Computed values

| Crystal | Theory | Remark | E_TS − E_sheet − E_gas for permeation [eV] | Activation barrier E_a for the physisorbed species to penetrate the sheet [eV] |
|---|---|---|---|---|
| one N₂ molecule on free-standing monolayer H-phase MoS₂ with a seven-atom vacancy of one Mo and its six S neighbours | RPBE-D3(0) on r²SCAN+rVV10 geometries | r2SCAN+rVV10 missed its lab check on the few such cases measured; the empty opening is metastable; the gas bonds to the opening on its way, and may stay there; the molecule can also react with the sheet; partly strain, at r2SCAN+rVV10's lattice constant | 0.131 | 0.273 |